First-principles data

(SiO2)0.678(Al2O3)0.099(GeO2)0.152(Y2O3)0.07 glass was studied in r2SCAN with HSE06's shift (remark: a learned potential made the glass), where its computed optical band gap E_g from the Tauc plot equals 6.033 eV and its refractive index at a wavelength of 633 nm equals 1.575. Within r2SCAN with HSE06's shift, amorphous Si79Mg15Al6 oxide (remark: a learned potential made the glass) is found to have a computed optical band gap E_g from the Tauc plot of 6.734 eV and a refractive index at a wavelength of 633 nm of 1.505. Within r2SCAN with HSE06's shift, (TiO2)0.776(La2O3)0.093(HfO2)0.131 glass (remark: a learned potential made the glass) is found to have a computed optical band gap E_g from the Tauc plot of 4.143 eV and a refractive index at a wavelength of 633 nm of 2.303. Within r2SCAN with HSE06's shift, amorphous Y58Ta42 oxide (remark: a learned potential made the glass) is found to have a computed optical band gap E_g from the Tauc plot of 5.056 eV and a refractive index at a wavelength of 633 nm of 2.042. amorphous Nb61Si39 oxide was studied in r2SCAN with HSE06's shift (remark: a learned potential made the glass), where its computed optical band gap E_g from the Tauc plot equals 4.468 eV and its refractive index at a wavelength of 633 nm equals 1.859. Ge27Te24Se21S28 glass was studied in r2SCAN with HSE06's shift (remark: a learned potential made the glass; this method failed a lab check: Tauc gap, between like materials), where its computed optical band gap E_g from the Tauc plot equals 1.163 eV. Within r2SCAN with HSE06's shift, La0.82Al0.18O1.054N0.297 glass (remark: a learned potential made the glass) is found to have a computed optical band gap E_g from the Tauc plot of 3.336 eV and a refractive index at a wavelength of 633 nm of 2.201. Within r2SCAN with HSE06's shift, (Al2O3)0.528(HfO2)0.425(La2O3)0.047 glass (remark: a learned potential made the glass) is found to have a computed optical band gap E_g from the Tauc plot of 6.017 eV and a refractive index at a wavelength of 633 nm of 1.832. (Ta2O5)0.396(GeO2)0.36(SiO2)0.201(Nb2O5)0.043 glass was studied in r2SCAN with HSE06's shift (remark: a learned potential made the glass), where its computed optical band gap E_g from the Tauc plot equals 4.847 eV and its refractive index at a wavelength of 633 nm equals 1.919. (SiO2)0.734(Al2O3)0.183(GeO2)0.083 glass was studied in r2SCAN with HSE06's shift (remark: a learned potential made the glass), where its computed optical band gap E_g from the Tauc plot equals 5.502 eV and its refractive index at a wavelength of 633 nm equals 1.531. (SiO2)0.724(ZrO2)0.195(Al2O3)0.081 glass was studied in r2SCAN with HSE06's shift (remark: a learned potential made the glass), where its computed optical band gap E_g from the Tauc plot equals 5.815 eV and its refractive index at a wavelength of 633 nm equals 1.595. Si0.95Y0.05O0.122N1.235 glass was studied in r2SCAN with HSE06's shift (remark: a learned potential made the glass), where its computed optical band gap E_g from the Tauc plot equals 4.256 eV and its refractive index at a wavelength of 633 nm equals 2.026. (SiO2)0.78(Al2O3)0.22 glass was studied in r2SCAN with HSE06's shift (remark: a learned potential made the glass), where its computed optical band gap E_g from the Tauc plot equals 6.504 eV and its refractive index at a wavelength of 633 nm equals 1.515. Within r2SCAN with HSE06's shift, Ge42Te19Se39 glass (remark: a learned potential made the glass; this method failed a lab check: Tauc gap, between like materials) is found to have a computed optical band gap E_g from the Tauc plot of 0.799 eV. Ge12Sb11Te72Se5 glass was studied in r2SCAN with HSE06's shift (remark: a learned potential made the glass; this method failed a lab check: Tauc gap, between like materials), where its computed optical band gap E_g from the Tauc plot equals 0.552 eV. Ge46Si17Se37 glass was studied in r2SCAN with HSE06's shift (remark: a learned potential made the glass; this method failed a lab check: Tauc gap, between like materials), where its computed optical band gap E_g from the Tauc plot equals 0.891 eV.